the study of a defect (r²SCAN, against HSE06's band edges) gives the Na interstitial in MgO a defect formation energy at mid-gap under the most favorable growth conditions of 6.43 eV and an interstitial formation energy at mid-gap (elemental reference) of 6.43 eV.
the study of a defect (r²SCAN, against HSE06's band edges) gives substitutional Ta on the Cu site in Cu2GeTeS2 [Imm2, no. 44] a defect formation energy at mid-gap under the most favorable growth conditions of 3.30 eV.
the study of a defect (r²SCAN, against HSE06's band edges) predicts that the F interstitial in Zr3O3N2 [Cmcm, no. 63] has a defect formation energy at mid-gap under the most favorable growth conditions of 1.19 eV and an interstitial formation energy at mid-gap (elemental reference) of -3.40 eV.
the study of a defect (r²SCAN, against HSE06's band edges) gives the Co interstitial in Ga6Ca5O14 [Cmc21, no. 36] a defect formation energy at mid-gap under the most favorable growth conditions of 1.51 eV and an interstitial formation energy at mid-gap (elemental reference) of 1.51 eV.
the study of a defect (r²SCAN+rVV10, against HSE06's band edges) predicts that As on Te's site in MgHgTe2 [R3m] has a defect formation energy at mid-gap under the most favorable growth conditions of 0.70 eV and a defect formation energy E_f (most stable site, E_F at mid-gap, growth conditions favoring the defect) of 0.70 eV.
the study of a defect (r²SCAN, against HSE06's band edges) gives substitutional Au on the Zn site in ZnO [F-43m, no. 216] a defect formation energy at mid-gap under the most favorable growth conditions of 2.84 eV.
the study of a defect (r²SCAN, against HSE06's band edges) predicts that Al on Ge's site in MgGeO3 [Pbca] has a defect formation energy at mid-gap under the most favorable growth conditions of 0.90 eV.
the study of a defect (r²SCAN, against HSE06's band edges) gives the Fe interstitial in epsilon-Bi2O3 a defect formation energy at mid-gap under the most favorable growth conditions of 1.06 eV and an interstitial formation energy at mid-gap (elemental reference) of 0.04 eV.
the study of a defect (r²SCAN, against HSE06's band edges) predicts that the Fe interstitial in δ′-SrSiO3 has a defect formation energy at mid-gap under the most favorable growth conditions of 3.14 eV and an interstitial formation energy at mid-gap (elemental reference) of 3.14 eV.
the study of a defect (r²SCAN+rVV10, against HSE06's band edges) predicts that substitutional Fe on the Al site in BiAl2P [I-42d, no. 122] has a defect formation energy at mid-gap under the most favorable growth conditions of 2.62 eV.
the study of a defect (r²SCAN, against HSE06's band edges) predicts that interstitial Be in bixbyite In2O3 [Ia-3] has a defect formation energy at mid-gap under the most favorable growth conditions of -1.14 eV and an interstitial formation energy at mid-gap (elemental reference) of -4.03 eV.
the study of a defect (r²SCAN+rVV10, against HSE06's band edges) predicts that interstitial Li in CsK2Au3Sb2 [R-3m] has a defect formation energy at mid-gap under the most favorable growth conditions of 0.51 eV and an interstitial formation energy at mid-gap (elemental reference) of -0.22 eV.
the study of a defect (r²SCAN+rVV10, against HSE06's band edges) gives the Fe interstitial in In4CdAs4Se [R3m, no. 160] a defect formation energy at mid-gap under the most favorable growth conditions of 1.60 eV and an interstitial formation energy at mid-gap (elemental reference) of 1.60 eV.
the study of a defect (r²SCAN, against HSE06's band edges) predicts that the Cu interstitial in ordered CdSiAs1.5P0.5 [C2, no. 5] has a defect formation energy at mid-gap under the most favorable growth conditions of 1.32 eV and an interstitial formation energy at mid-gap (elemental reference) of 1.28 eV.
the study of a defect (r²SCAN, against HSE06's band edges) predicts that substitutional Ti on the Bi site in Bi2Se3O10 [C2/c, no. 15] has a defect formation energy at mid-gap under the most favorable growth conditions of 1.20 eV.
the study of a defect (r²SCAN, against HSE06's band edges) predicts that Sb on S's site in Mg2ZnS3 [Cc] has a defect formation energy at mid-gap under the most favorable growth conditions of 1.97 eV.
the study of a defect (r²SCAN+rVV10, against HSE06's band edges) gives substitutional Ta on the W site in ordered W0.25Mo0.75Se2 [P-6m2, no. 187] a defect formation energy at mid-gap under the most favorable growth conditions of -0.28 eV.
the study of a defect (r²SCAN, against HSE06's band edges) predicts that the H interstitial in TaSnO3 [C2, no. 5] has a defect formation energy at mid-gap under the most favorable growth conditions of 0.01 eV.
the study of a defect (r²SCAN+rVV10, against HSE06's band edges) predicts that the N interstitial in HfSe2 [P-3m1, no. 164] has a defect formation energy at mid-gap under the most favorable growth conditions of 1.72 eV and an interstitial formation energy at mid-gap (elemental reference) of 0.69 eV.
the study of a defect (r²SCAN+rVV10, against HSE06's band edges) gives substitutional Pd on the In site in CuAu-ordered In0.5Ga0.5Sb a defect formation energy at mid-gap under the most favorable growth conditions of 1.61 eV.
the study of a defect (r²SCAN, against HSE06's band edges) gives the Zn interstitial in Al2SiTe [I-42d, no. 122] a defect formation energy at mid-gap under the most favorable growth conditions of 2.04 eV and an interstitial formation energy at mid-gap (elemental reference) of 1.77 eV.
the study of a defect (r²SCAN, against HSE06's band edges) gives Co on Ge's site in K2NiF4-type Ca2GeO4 [I4/mmm] a defect formation energy at mid-gap under the most favorable growth conditions of -0.69 eV.
the study of a defect (r²SCAN, against HSE06's band edges) gives the Al interstitial in ordered CdGeAs0.5P1.5 [C2, no. 5] a defect formation energy at mid-gap under the most favorable growth conditions of 3.49 eV and an interstitial formation energy at mid-gap (elemental reference) of 2.27 eV.
the study of a defect (r²SCAN, against HSE06's band edges, with one trapped carrier's self-interaction removed) gives interstitial Li in ZrO2 [Pca21] a defect formation energy at mid-gap under the most favorable growth conditions of -0.06 eV and an interstitial formation energy at mid-gap (elemental reference) of -0.66 eV.